Simulation summary

* orthorhombic Pb2MnO3 (space group Immm, No. 71): r2SCAN+rVV10 (remark: not the ground state) mean atomic volume 15 A^3/atom